LaYBi in I4/mmm, (001) surface, 8.9 Å film | r²SCAN+SOC (remark: doubtful: it includes the strain energy of another functional's geometry) | surface energy γ: 0.8 J/m2
Ti<sub>2</sub>RuCoSi<sub>2</sub> in Pmn2<sub>1</sub> | HISS | DOS within ~0.4 eV of E<sub>F</sub>: 0.405 states/eV per atom
LaSc<sub>3</sub>Zn<sub>4</sub> in P4/mmm, La<sub>i</sub><sup>0</sup>, 32-atom simulation cell, with respect to the elemental phases | MS-PBEl (remark: doubtful: it includes the strain energy of another functional's geometry) | defect formation enthalpy ΔH<sub>f</sub>: 3.6 eV
Cu<sub>4</sub>In<sub>4</sub>TeSe<sub>3</sub>S<sub>4</sub> in P1 | HSE06 | hole effective mass (harmonic mean over directions): 0.293 mₑ
Sc<sub>6</sub>In<sub>2</sub>N in Fm-3m | HSE06 | DOS within ~0.4 eV of E<sub>F</sub>: 0.749 states/eV per atom
K<sub>2</sub>CuCoH<sub>6</sub> in P-3m1 | HLE17 | calculated band-gap energy: 2.2 eV
VWMoRu in F-43m | r2SCAN | calculated band-gap energy: 0.0 eV
InGaAsSb in Pmm2, V<sub>As</sub><sup>0</sup> (site 1 of 3), 24-atom simulation cell, with respect to the elemental phases | LDA (remark: doubtful: it includes the strain energy of another functional's geometry) | defect formation enthalpy ΔH<sub>f</sub>: 2.4 eV
GeBiTe<sub>3</sub> in P-31m, 2D slab, 1L | PET-MAD-S 1.6+D3(BJ) (machine-learned potential) | formation energy: -0.1 eV per atom
La<sub>2</sub>AgCu in Pmc2<sub>1</sub>, (110) slab, 3.7 Å slab | WC (remark: doubtful: it includes the strain energy of another functional's geometry) | surface energy γ: 1.3 J/m2
HfTe in P-6m2, (11-20) surface, 9.2 Å film | r²SCAN+SOC | work function Φ: 3.7 eV
Rh2CuAl in Fm-3m | r2SCAN | a-axis lattice constant: 5.918 Å